Simulation summary

Compound, System, Functional, Remark, Result
an O vacancy in a stack of orthorhombic Hf0.5Zr0.5O2 between TiN(111) electrodes with 5.6 more O per nm², "1.3 Å from the electrode's outer plane at interface 2, at a site bonded to 3 Ti + 1 Zr, 6.3×10¹³ per cm²", DFT-r2SCAN, one site in one model, defect-to-electrode electron transfer (Bader charge analysis) 0.81; smallest Ti-Ti separation across the vacancy 3.03 Å
an O vacancy in a stack of monoclinic ZrO2(010) between TiN(001) electrodes with 5.5 more O per nm², "2.0 Å from the electrode's outer plane at interface 1, at a site bonded to 1 Ti + 2 Zr, 9.2×10¹³ per cm²", LAK, one site in one model; the defect moves or rebonds away from this site; includes another atom's leaving its site, defect-to-electrode electron transfer (Bader charge analysis) 1.10